LDA gives CoCu [Pm-3m] (external pressure of 10 GPa) (remark: doubtful: it includes the strain energy of another functional's geometry) an enthalpy relative to the P-3m1 structure of 222.8 meV/atom.
GW (G0W0 from PBE) predicts that SrNiSO6 [P312] has a calculated smallest direct gap of 2.404 eV.
optB86b-vdW gives Ta2TiSiC4 [P3m1] a density of states within about 0.2 eV of the Fermi level of 0.479 states/eV per atom.
r²SCAN predicts that Ru2In3Pb [Pmna] has a density of states within about 0.4 eV of the Fermi level of 0.548 states/eV per atom and an energy relative to the Fmmm order of 2.581 meV/atom.